Crystal  System  Functional  Remark  Bader effective charge of that O [e]
O_i in a-InGaZnO<sub>4</sub> (quench rate 3 K/ps)  defect charge -1, one O–Ga bond (1.91 Å) and two O–Zn bonds (2.00, 2.04 Å)  r²SCAN  a learned potential made the glass  -0.95